First-principles data

F12 Ru1 Tl6 in P-1; r2SCAN; mean Bader basin volume V_Bader of Tl: 28.1 Å^3; mean Bader basin volume V_Bader of Ru: 10.8 Å^3; mean Bader basin volume V_Bader of F: 15.5 Å^3
monoclinic CuNb2O6 in P21/c; r2SCAN; mean Bader basin volume V_Bader of Cu: 9.1 Å^3; mean Bader basin volume V_Bader of Nb: 9.3 Å^3; mean Bader basin volume V_Bader of O: 12.5 Å^3
Co2 Sc6 Si1 in Immm; r2SCAN; 3d-projected electron count per Sc site in the occupied bands: 1.9; band center ε_3d − EF of occupied Sc states: -1.54 eV; 3d-projected electron count per Co site in the occupied bands: 8.0; band center ε_3d − EF of occupied Co states: -1.80 eV; 3p-projected electron count per Si site in the occupied bands: 3.4; band center ε_3p − EF of occupied Si states: -2.63 eV
YRh3Sn2 in P6/mmm; r2SCAN; mean Bader basin volume V_Bader of Y: 17.1 Å^3; mean Bader basin volume V_Bader of Rh: 20.9 Å^3; mean Bader basin volume V_Bader of Sn: 18.1 Å^3